DFT results

nickel (space group Fm-3m), silver as a solute on the (111) face, unreconstructed, with the A step (close-packed, with a square microfacet), on the vicinal (557) surface with terraces 12.0 Å wide, one Ag per 7.3 Å of step, with Ag attached to the step as an adatom by PBEsol -> magnetic moment of Ag 0.0 μB
dititanium nitride (space group P4$_{2}$/mnm), interstitial silver by r2SCAN -> magnetic moment of Ag 0.0 μB, relaxation volume 15.5 Å³, shortest Ag-Ti distance 2.36 Å, shortest Ag-N distance 2.65 Å